DFT results

- the gas-phase dissociative electron attachment e⁻ + Nb(NH2)5 → Nb(NH2)4 + NH2⁻: B2GP-PLYP-D3(BJ)//ωB97X-D3(BJ) (remark: not checked against measurements) reaction threshold energy from thermochemistry at 0 K 2.19 eV
- otherwise chlorine-terminated Si(001) 2x1 surface, reaction H2Se(g) → SeH* + H* (dissociative adsorption) at the two atoms of one dimer (bare Si and bare Si), cell cross-section 2.36 nm² parallel to the surface: RPBE//r²SCAN+rVV10 (remark: not checked against measurements) adsorption energy prior to reaction, negative for binding -0.62 eV, energy of reaction, from isolated reactants to product -2.15 eV
- gaseous bis(cyclopentadienyl)dimethylzirconium (ZrCp2Me2), C atom (bonded to H, 2 C and Zr; one of 10 alike), single molecule in vacuum: PBEsol ΔSCF on r²SCAN+rVV10 geometries (remark: its lab check passed, but lacked some of these elements) C 1s ionization potential (IP, relative to vacuum, aligned to one experimental line) 290.19 eV, C 1s XPS peak shift in binding energy, referenced to C with 4 bonded H neighbours in CH4 vapour -0.65 eV
- CH3N(a) → CH2N(a) + H(a) on the Ni(111) facet: RPBE//rev-vdW-DF2 (remark: not checked against measurements) ΔE of reaction with adsorbates at infinite separation 0.31 eV
- alpha-ZrSb2, relaxed using the r2SCAN functional, c the shortest axis and b the longest: HSE06 + Boltzmann transport with a constant mean free path (remark: not checked against measurements) three-axis-averaged transverse orbital Δρ/ρ(0) at Bℓ = 100 T nm (ℓ the mean free path) 3.5 %, three-axis-averaged transverse orbital Δρ/ρ(0) at Bℓ = 1000 T nm (ℓ the mean free path) 110 %, relative resistivity change from orbital motion in a longitudinal magnetic field, averaged over three axes at Bℓ = 100 T nm 1.1 %, relative resistivity change from orbital motion in a longitudinal magnetic field, averaged over three axes at Bℓ = 1000 T nm 16 %
- aqueous conversion of [La(C6H5O7)(H2O)6] (tricapped trigonal prismatic, singlet, ligand bound by 3 carboxyl O, protonated at alcohol O) to [La(C6H5O7)(H2O)6] (tricapped trigonal prismatic, singlet, ligand bound by 1 alcohol OH and 2 carboxyl O, protonated at coordinated alcohol O), ligand, in any protonation state: citrate: LC-ωPBE-D3(BJ)/SMD//B3LYP-D4 with no outer waters (remark: not checked against measurements) ΔG°(25 °C) -17.9 kJ mol⁻¹
- surface-bound MoO2 on silicon-terminated tetragonal MoSi2(112): rev-vdW-DF2 (remark: this method missed its lab check) adsorption energy E_ads (negative = bound) -6.07 eV, formation energy E_f with respect to solid molybdenum and gaseous H2O and H2 -1.80 eV
- clean W(110) surface, tetrakis(dimethylamido)hafnium adsorbed on a full inhibitor layer of methoxytrimethylsilane (bound by SiMe3(OMe) → SiC4H11O* + ½ H2; 2.7 per nm²), 1.48 nm² supercell, gas pressure 10 Pa: transition-state theory on rev-vdW-DF2//r²SCAN+rVV10 (remark: not checked against measurements; with estimated vibrations) log10(θ) at adsorption-desorption equilibrium for the intact molecule, 250 °C, reactions ignored -11.1
- InGaZnO4 (amorphous, low density, 5.24 g/cm³), In atom (bonded to 5 O at 2.02 to 2.36 Å), pristine, quenched model 4: DFT-r2SCAN (remark: such values missed their lab check, which had only other elements; a learned potential made the glass) ¹¹⁵In quadrupolar coupling constant C_Q 147 MHz, EFG tensor asymmetry 0.55
- O3* → O2* + O* on Cp-precovered Ru(0001) (1.9 Cp/nm²), 1.59 nm² of surface per periodic cell: RPBE//rev-vdW-DF2 (remark: an adsorbed state may be short-lived; no saddle, as the path falls straight to the products; a reactant or product has no intact minimum) maximum energy along the proposed path relative to the separately adsorbed products 2.81 eV
- GaN(0001) with NH3 on one quarter of the topmost Ga atoms and NH2 on all the others, band of the antisymmetric N-H stretch of weakly hydrogen-bonded NH2 bonded to Ga (the lower in wavenumber of 2 such; 3 modes per cell), cell covering 1.0 square nanometres: rev-vdW-DF2 (remark: the slab has an unscreened polarization field) average length of the stretching bonds 1.027 Å
- amorphous SiO2 with 4.1 Si-CH3 per nm², C atom (in C3H6O2; bonded to 2 O and C, and to C of the surface) of reacted EtCOOH (turned into C4H9O2 (with CH3 from the slab, on Si)), coverage 0.69 per nm²: r²SCAN+rVV10 (remark: one small patch, and a learned potential made the glass; other products may be lower) smallest bonded C–O distance 1.41 Å, d_max(C–O) 1.44 Å, C–C bond length 1.53 Å, C–C_surf bond length 1.51 Å, vertical position with respect to the top non-H surface atom prior to adsorption 0.8 Å
- 3-atom Pt cluster on the Ir(111) surface, no chemical reaction with the support: DFT-PBEsol (remark: the same calculation in r2SCAN+rVV10 missed its lab check) energy of the heaped or upright form less the flat-lying form 1.61 eV
- Heusler YAu2In, r²SCAN geometry: DFT-PBEsol ballistic conductance per unit area across the (001) plane 0.640 ×10¹⁵ S/m², ballistic conductance per unit area across the (110) plane 0.637 ×10¹⁵ S/m², ballistic conductance per unit area across the (111) plane 0.675 ×10¹⁵ S/m²
- Si-H cleavage reaction between the F⁻ anion and silicon in aqueous media (cluster model: Si(SiH3)(OH)2-H), 1 M etchant, 3 more waters treated explicitly, associative channel: DLPNO-CCSD(T)/CBS//B3LYP-D4 plus ωB97M-V/SMD solvation (remark: this method missed its lab check) ΔG‡(25 °C, largest rise from reactants or any earlier minimum) 79.0 kJ mol⁻¹, log10 of the pseudo-first-order Eyring rate constant per bond in s⁻¹ at 25 °C and 1 mol/L etchant -1.0
- monoclinic Ga2O3, Vac_{Ga}, on Ga bonded to 4 O at 1.84 Å on average, magnetization 2 μB per cell at charge -1 and 1 μB per cell at charge -2, not the lowest-energy form at charge -2: DFT-r2SCAN (remark: one charge is never the lowest (negative U); such energies were too low in their lab check) vertical emission energy for recombination of a conduction band electron with the defect in charge state -1 0.88 eV, E_abs for electron photoemission to the conduction band from q = -2 (vertical) 2.56 eV